Calculated properties

[RPBE//r²SCAN+rVV10] initially clean Ge(100)-p(2×2) with buckled dimers after adsorption of 9.4 F atoms per nm², removal of one surface atom as GeF2(g), 1.28 nm^2 surface supercell (remark: not checked against measurements; a rebuilt layer, which a real surface needn't reach; an upper bound): lowest removal energy found among the sites, with any ligands supplied by the surface = 0.34 eV
[RPBE//r²SCAN+rVV10] Si0.5Ge0.5(100)-(2×1), with one H on each dimer atom, after replacing 4.9 H per nm² by F, removal of one surface atom as SiF4(g), 1.23 nm² cell (remark: not checked against measurements; a rebuilt layer, which a real surface needn't reach; an upper bound; one random arrangement of the alloy): lowest removal energy found among the sites, with any ligands supplied by the surface = 1.45 eV
[r²SCAN+rVV10] initially unpassivated silicon (111), 2×2 adatom model with rest atoms, after adsorbing 7.8 hydrogen atoms per nm², removal of one surface atom as SiH4(g), 1.53 nm^2 surface supercell (remark: not checked against measurements; a rebuilt layer, which a real surface needn't reach; an upper bound): lowest removal energy found among the sites, with any ligands supplied by the surface = 3.83 eV
[r²SCAN+rVV10] initially bare TiN(100) after substitution of 5.6 N/nm² by O, removal of one surface atom as NO(g), 0.71 nm^2 surface supercell (remark: not checked against measurements; an upper bound; r2SCAN+rVV10's magnetism here may be an artefact): lowest removal energy found among the sites, with any ligands supplied by the surface = 11.03 eV
[rev-vdW-DF2//r²SCAN+rVV10] rearranged model of OH-containing a-InGaZnO4 with HCl adsorbed at an areal density of 6.9 nm⁻², removal of one surface atom as H2O(g), 1.16 nm^2 surface supercell (remark: not checked against measurements; a rebuilt layer, which a real surface needn't reach; an upper bound; one patch of a glass that a learned potential made): lowest removal energy found among the sites, with any ligands supplied by the surface = 0.70 eV
[rev-vdW-DF2//r²SCAN+rVV10] Cu(110) slab, initially bare, with I surface coverage of 1.4 atoms per square nanometre, removal of one surface atom as Cu(g), 0.72 nm^2 surface supercell (remark: not checked against measurements; an upper bound): lowest removal energy found among the sites, with any ligands supplied by the surface = 3.82 eV
[HSE06//r²SCAN+rVV10] restructured bare (001) surface of monoclinic HfO2 following uptake of 5.7 HBr per nm², removal of one surface atom as H2O(g), 1.05 nm^2 surface supercell (remark: not checked against measurements; a rebuilt layer, which a real surface needn't reach; an upper bound): lowest removal energy found among the sites, with any ligands supplied by the surface = 0.84 eV
[RPBE//r²SCAN+rVV10] Al(111) slab, initially bare, with O surface coverage of 3.6 atoms per square nanometre, removal of one surface atom as AlO(g), 0.83 nm^2 surface supercell (remark: not checked against measurements; an upper bound): lowest removal energy found among the sites, with any ligands supplied by the surface = 5.35 eV
[RPBE//r²SCAN+rVV10] Cl-covered GaAs(110) at a coverage of 4.4 Cl atoms/nm², starting from the clean surface, removal of one surface atom as AsCl3(g), 1.35 nm^2 surface supercell (remark: not checked against measurements; a rebuilt layer, which a real surface needn't reach; an upper bound): lowest removal energy found among the sites, with any ligands supplied by the surface = 3.78 eV
[HSE06//r²SCAN+rVV10] rearranged model of OH-containing a-SiO2 with HF adsorbed at an areal density of 1.4 nm⁻², removal of one surface atom as H2O(g), 1.45 nm^2 surface supercell (remark: not checked against measurements; a rebuilt layer, which a real surface needn't reach; an upper bound; one patch of a glass that a learned potential made): lowest removal energy found among the sites, with any ligands supplied by the surface = 0.69 eV
[HSE06//r²SCAN+rVV10] initially bare amorphous Al2O3, after adsorbing 5.4 HCl per nm², removal of one surface atom as H2O(g), 1.11 nm² cell (remark: not checked against measurements; a rebuilt layer, which a real surface needn't reach; an upper bound; one patch of a glass that a learned potential made): lowest removal energy found among the sites, with any ligands supplied by the surface = 1.04 eV
[rev-vdW-DF2//r²SCAN+rVV10] hydroxylated monoclinic ZrO2(-111) with 4.5 μ-OH per nm², after adsorbing 6.0 HCl/nm², removal of one surface atom as H2O(g), 1.33 nm^2 surface supercell (remark: not checked against measurements; a rebuilt layer, which a real surface needn't reach; an upper bound): lowest removal energy found among the sites, with any ligands supplied by the surface = 1.04 eV
[RPBE//r²SCAN+rVV10] Ru(0001) slab, initially bare, with Cl surface coverage of 11.9 atoms per square nanometre, removal of one surface atom as RuCl3(g), 0.76 nm^2 surface supercell (remark: not checked against measurements; an upper bound): lowest removal energy found among the sites, with any ligands supplied by the surface = 1.01 eV
[RPBE//r²SCAN+rVV10] W(110) slab, initially bare, with O surface coverage of 7.1 atoms per square nanometre, removal of one surface atom as W(g), 0.85 nm^2 surface supercell (remark: not checked against measurements; an upper bound): lowest removal energy found among the sites, with any ligands supplied by the surface = 8.68 eV
[r²SCAN+rVV10] fluorinated bixbyite In2O3(111), with 3.4 bridging F per nm², after adsorbing 3.4 HF per nm², removal of one surface atom as H2O(g), 1.78 nm² cell (remark: not checked against measurements; a rebuilt layer, which a real surface needn't reach; an upper bound): lowest removal energy found among the sites, with any ligands supplied by the surface = 1.45 eV
[r²SCAN+rVV10] Mo(110) slab, initially bare, with Cl surface coverage of 14.3 atoms per square nanometre, removal of one surface atom as MoCl4(g), 0.84 nm^2 surface supercell (remark: not checked against measurements; a rebuilt layer, which a real surface needn't reach; an upper bound): lowest removal energy found among the sites, with any ligands supplied by the surface = -0.03 eV
[rev-vdW-DF2//r²SCAN+rVV10] rearranged form of fluorinated wurtzite ZnO(10-10), with F, after replacing 2.2 O per nm² by 2 F each, removal of one surface atom as ZnF2(g), 1.34 nm² cell (remark: not checked against measurements; a rebuilt layer, which a real surface needn't reach; an upper bound): lowest removal energy found among the sites, with any ligands supplied by the surface = 2.62 eV
[r²SCAN+rVV10] anatase TiO2 (001), hydroxylated with 4.7 terminal OH per nm², at a HCl coverage of 6.2 per nm², removal of one surface atom as TiCl4(g), 1.28 nm^2 surface supercell (remark: not checked against measurements; an upper bound): lowest removal energy found among the sites, with any ligands supplied by the surface = 2.84 eV
[r²SCAN+rVV10] O-covered RuAl(110) at a coverage of 12.0 O atoms/nm², starting from the clean surface, removal of one surface atom as Ru(g), 1.00 nm^2 surface supercell (remark: not checked against measurements; a rebuilt layer, which a real surface needn't reach; an upper bound; r2SCAN+rVV10's magnetism here may be an artefact; this coverage is unstable against its neighbours, or a lower structure was missed): lowest removal energy found among the sites, with any ligands supplied by the surface = 7.07 eV
[rev-vdW-DF2//r²SCAN+rVV10] β-Si3N4(0001) with 6.0 NH2 and 6.0 NH per nm², after replacing 6.0 NH2 per nm² by Cl, removal of one surface atom as SiCl4(g), 1.50 nm^2 surface supercell (remark: not checked against measurements; an upper bound): lowest removal energy found among the sites, with any ligands supplied by the surface = 7.71 eV
[r²SCAN+rVV10] (010) surface of β-Ga2O3, hydroxylated with 5.8 terminal and 5.8 bridging OH groups per nm², following replacement of 5.8 of these groups per nm² with bromine atoms, removal of one surface atom as GaBr3(g), 1.37 nm^2 surface supercell (remark: not checked against measurements; an upper bound): lowest removal energy found among the sites, with any ligands supplied by the surface = 3.74 eV